1. MoTc3Al2B4 [Cmcm]: DFT-LDA depth of absorption at 30.4 nm by TDDFT 16.3 nm, depth of absorption at 58.4 nm by TDDFT 6.8 nm, reflectance at 30.4 nm by TDDFT 0.62 %, reflectance at 58.4 nm by TDDFT 36.3 %